Simulation summary

At the PBE level, Ba2ZrSnSe6 (P4/mmm, tetragonal) (remark: doubtful: it includes the strain energy of another functional's geometry) shows a heat of formation of -1.17 eV per atom.
According to PET-MAD-S 1.6 (machine-learned potential), Pb6S3Se2Te (P4/mmm, tetragonal) has a heat of formation of -0.63 eV per atom.
At the PET-OMat-S (machine-learned potential) level, Sn5GeSi4 (Imm2, orthorhombic) shows a heat of formation of 0.12 eV per atom.
At the PBE level, BaSrHf2O6 (P4/mmm, tetragonal) (remark: doubtful: it includes the strain energy of another functional's geometry) shows a heat of formation of -3.29 eV per atom.
According to PBEsol, a sheet of PtMoS4 (remark: doubtful: it includes the strain energy of another functional's geometry) has a heat of formation of -0.27 eV per atom.
According to LDA, SnGe3Se4 (Pm, monoclinic) (remark: doubtful: it includes the strain energy of another functional's geometry) has a heat of formation of -0.25 eV per atom.
According to LDA, W2TiVSe8 (Cmm2, orthorhombic) (remark: doubtful: it includes the strain energy of another functional's geometry) has a heat of formation of -0.46 eV per atom.
According to PET-OMAD-S (machine-learned potential), WTa3N4 (P-3m1, trigonal) has a heat of formation of -1.05 eV per atom.
According to r²SCAN, Mg4Hg3O7 (R-3m) has a heat of formation of -1.72 eV per atom.
At the SevenNet-l3i5 (machine-learned potential) level, Ti3Co5 (Im-3m, cubic) shows a heat of formation of -0.37 eV per atom.
At the PBE+U level, BiMn5Ni2O12 (Cm) shows a heat of formation of -1.75 eV per atom.
At the vdW-DF2 level, Ti4TaN5 (Immm) shows a heat of formation of -1.78 eV per atom.
According to r2SCAN+D3(BJ)-ATM, In2AlGaP3As (Cm, monoclinic) has a heat of formation of -0.47 eV per atom.
According to PBE, As2SiO5 (Cmc21) has a heat of formation of -1.65 eV per atom.
At the LDA level, Cd2AsBr (P3m1, trigonal) shows a heat of formation of -0.36 eV per atom.
According to LDA, Ta2VMoS8 (Pmm2) has a heat of formation of -1.20 eV per atom.
As measured, MgSe (phase not stated) has a formation enthalpy of -65.2 kcal/mol (298 K). At the PET-OMat-S (machine-learned potential) level, MgSe (P63mc, hexagonal) shows a heat of formation of -1.25 eV per atom.
At the r²SCAN level, HfZr2N3 (C2/m) shows a heat of formation of -2.00 eV per atom.
At the revTPSS level, WGeSi2O8 (P3m1) (remark: doubtful: it includes the strain energy of another functional's geometry) shows a heat of formation of -2.06 eV per atom.
At the PET-OMAD-S (machine-learned potential) level, Sr2InVS6 (Pmm2) shows a heat of formation of -1.18 eV per atom.
According to PBE, ZrTiVN3 (P3m1, trigonal) has a heat of formation of -1.43 eV per atom.
According to MACE-MPA-0 (machine-learned potential), CdMgGe2O6 (R3, rhombohedral) has a heat of formation of -1.92 eV per atom.
At the r²SCAN level, BaSrTiPbO6 (Pmm2) shows a heat of formation of -2.64 eV per atom.
According to LDA, La4MgOS6 (P63mc, hexagonal) (remark: doubtful: it includes the strain energy of another functional's geometry) has a heat of formation of -2.40 eV per atom.
According to PET-OMat-S (machine-learned potential), Sm2Te3 (Pnma) has a heat of formation of -1.45 eV per atom.
At the PBE level, VPtPd12Al12 (R-3, rhombohedral) shows a heat of formation of -0.85 eV per atom.
According to PBE, Sn5Si7 (Cm) has a heat of formation of 0.16 eV per atom.
At the SevenNet-l3i5 (machine-learned potential) level, NbMnCoIn (F-43m, cubic) shows a heat of formation of -0.07 eV per atom.
According to PBE, CsTlSnF6 (P3m1) has a heat of formation of -2.51 eV per atom.
At the PBEsol level, Sr2MnReO6 (Fm-3m) (remark: doubtful) shows a heat of formation of -2.26 eV per atom.
At the PET-MAD-S 1.6 (machine-learned potential) level, HfZrTi2N4 (Cm, monoclinic) shows a heat of formation of -1.94 eV per atom.
According to PET-MAD-S 1.6 (machine-learned potential), PbZnS2 (P3m1, trigonal) (remark: doubtful: it relaxed to a cell whose proportions differ from the given one's by over 8%) has a heat of formation of -0.66 eV per atom.